With r²SCAN, we obtain for a statistically disordered mixed crystal of Sc1.25Zr3.75Sn3 (space group P6_3/mcm) a formation enthalpy of -0.65 eV atom⁻¹.

With r²SCAN, we obtain for a statistically disordered mixed crystal of RuSi0.733Sc0.267 (space group Pm-3m) a formation enthalpy of -0.74 eV atom⁻¹.

Calculations on a statistically disordered mixed crystal of GeSnSe (Ge fraction 0.375) (space group Pnma) with r²SCAN+rVV10 yield a formation enthalpy of -0.37 eV atom⁻¹.

With r²SCAN, we obtain for a statistically disordered mixed crystal of Mo0.233Ta0.767B (space group Cmcm) a formation enthalpy of -0.80 eV atom⁻¹.

Calculations on orthorhombic MnCo2 (space group Cmcm) with r²SCAN yield a formation enthalpy of -0.14 eV atom⁻¹.

With r²SCAN, we obtain for a statistically disordered mixed crystal of LaIn0.125Sc0.875O3 (space group Pnma) a formation enthalpy of -3.70 eV atom⁻¹.

Calculations on a statistically disordered mixed crystal of RuAlGa (Ga fraction 0.267) (space group Pm-3m) with r²SCAN yield a formation enthalpy of -0.61 eV atom⁻¹.

With r²SCAN, we obtain for GdCoC (space group P42/mmc) a formation enthalpy of -0.29 eV atom⁻¹.

With r²SCAN, we obtain for a statistically disordered mixed crystal of AlNb0.1Ta0.9O4 (space group C2/m) a formation enthalpy of -3.19 eV atom⁻¹.

Calculations on a statistically disordered mixed crystal of Ta1.875Ru1.125N5 (space group Cmcm) with r²SCAN (remark: One of its two starts of the spins gave no result, and may have been far lower, so its energies are only upper limits) yield a formation enthalpy of -0.48 eV atom⁻¹.

Calculations on a statistically disordered mixed crystal of (Ta0.25Sb0.75)2O5 (space group C2/c) with r²SCAN yield a formation enthalpy of -1.84 eV atom⁻¹.

Calculations on rhombohedral Rb2NpI6 (space group R-3) with r²SCAN+rVV10 yield a formation enthalpy of -1.44 eV atom⁻¹.